Simulation summary

[r2SCAN+rVV10] glassy Zn0.36Ga0.33W0.17In0.14O1.57 (remark: a learned potential made the glass; this method failed its lab check; its conductivities tend to be low): Allen-Feldman thermal conductivity (600 K) = 0.742 W/(m K)
[r2SCAN+rVV10] glassy carbon-hydrogen (56 at.% C and 44 at.% H, density 1.587 g/cm³) (remark: a learned potential made the glass; this method failed its lab check; its conductivities tend to be low): Allen-Feldman thermal conductivity (600 K) = 1.02 W/(m K)
[r2SCAN+rVV10] amorphous Sb28Ge24Se25Te23 (remark: a learned potential made the glass; this method failed its lab check; its conductivities tend to be low): Allen-Feldman thermal conductivity (600 K) = 0.159 W/(m K)
[r2SCAN+rVV10] glassy Al0.56Hf0.34Ti0.1O1.72 (remark: a learned potential made the glass; this method failed its lab check; its conductivities tend to be low): Allen-Feldman thermal conductivity (600 K) = 1.24 W/(m K)
[r2SCAN+rVV10] glassy Si0.77Mg0.23O1.77 (remark: a learned potential made the glass; this method failed its lab check; its conductivities tend to be low): Allen-Feldman thermal conductivity (100 K) = 0.432 W/(m K), Allen-Feldman thermal conductivity (150 K) = 0.604 W/(m K), Allen-Feldman thermal conductivity (200 K) = 0.724 W/(m K), Allen-Feldman thermal conductivity (250 K) = 0.809 W/(m K), Allen-Feldman thermal conductivity (400 K) = 0.961 W/(m K), Allen-Feldman thermal conductivity (500 K) = 1.02 W/(m K)
[r2SCAN+rVV10] amorphous B64H29N7 at 2.025 g/cm³ (remark: a learned potential made the glass; this method failed its lab check; its conductivities tend to be low): Allen-Feldman thermal conductivity (600 K) = 1.38 W/(m K)
[r2SCAN+rVV10] glassy B-Si-C (20 at.% Si and 8 at.% C, balance B, density 2.234 g/cm³) (remark: a learned potential made the glass; this method failed its lab check; its conductivities tend to be low): Allen-Feldman thermal conductivity (100 K) = 0.421 W/(m K), Allen-Feldman thermal conductivity (150 K) = 0.653 W/(m K), Allen-Feldman thermal conductivity (200 K) = 0.823 W/(m K), Allen-Feldman thermal conductivity (250 K) = 0.943 W/(m K), Allen-Feldman thermal conductivity (400 K) = 1.14 W/(m K), Allen-Feldman thermal conductivity (500 K) = 1.20 W/(m K)
[r2SCAN+rVV10] glassy Sn0.38Zn0.36Ga0.26O1.51 (remark: a learned potential made the glass; this method failed its lab check; its conductivities tend to be low): Allen-Feldman thermal conductivity (100 K) = 0.460 W/(m K), Allen-Feldman thermal conductivity (150 K) = 0.609 W/(m K), Allen-Feldman thermal conductivity (200 K) = 0.709 W/(m K), Allen-Feldman thermal conductivity (250 K) = 0.778 W/(m K), Allen-Feldman thermal conductivity (400 K) = 0.884 W/(m K), Allen-Feldman thermal conductivity (500 K) = 0.916 W/(m K)
[r2SCAN+rVV10] glassy Ge0.45Sb0.17Te0.1Se0.28 (remark: a learned potential made the glass; this method failed its lab check; its conductivities tend to be low): Allen-Feldman thermal conductivity (600 K) = 0.183 W/(m K)
[r2SCAN+rVV10] glassy Hf0.75Lu0.25O1.88 (remark: a learned potential made the glass; this method failed its lab check; its conductivities tend to be low): Allen-Feldman thermal conductivity (100 K) = 0.404 W/(m K), Allen-Feldman thermal conductivity (150 K) = 0.550 W/(m K), Allen-Feldman thermal conductivity (200 K) = 0.660 W/(m K), Allen-Feldman thermal conductivity (250 K) = 0.740 W/(m K), Allen-Feldman thermal conductivity (400 K) = 0.868 W/(m K), Allen-Feldman thermal conductivity (500 K) = 0.907 W/(m K)
[r2SCAN+rVV10] glassy S-Se-As (40 at.% Se and 20 at.% As, balance S) (remark: a learned potential made the glass; this method failed its lab check; its conductivities tend to be low): Allen-Feldman thermal conductivity (600 K) = 0.136 W/(m K)
[r2SCAN+rVV10] glassy Zn0.64Ge0.3In0.06O1.33 (remark: a learned potential made the glass; this method failed its lab check; its conductivities tend to be low): Allen-Feldman thermal conductivity (600 K) = 0.825 W/(m K)
[r2SCAN+rVV10] glassy Ge0.46As0.18Se0.36 (remark: a learned potential made the glass; this method failed its lab check; its conductivities tend to be low): Allen-Feldman thermal conductivity (600 K) = 0.206 W/(m K)
[r2SCAN+rVV10] glassy B0.18C0.65N0.17 (density 2.546 g/cm³) (remark: a learned potential made the glass; this method failed its lab check; its conductivities tend to be low): Allen-Feldman thermal conductivity (600 K) = 2.88 W/(m K)
[r2SCAN+rVV10] glassy silicon aluminum boron oxynitride (Al/(Si+Al+B) = 0.24, B/(Si+Al+B) = 0.06, N/(N+O) = 0.68) (remark: a learned potential made the glass; this method failed its lab check; its conductivities tend to be low): Allen-Feldman thermal conductivity (100 K) = 0.497 W/(m K), Allen-Feldman thermal conductivity (150 K) = 0.797 W/(m K), Allen-Feldman thermal conductivity (200 K) = 1.03 W/(m K), Allen-Feldman thermal conductivity (250 K) = 1.20 W/(m K), Allen-Feldman thermal conductivity (400 K) = 1.50 W/(m K), Allen-Feldman thermal conductivity (500 K) = 1.61 W/(m K)
[r2SCAN+rVV10] glassy Ge0.38S0.62 (remark: a learned potential made the glass; this method failed its lab check; its conductivities tend to be low): Allen-Feldman thermal conductivity (600 K) = 0.238 W/(m K)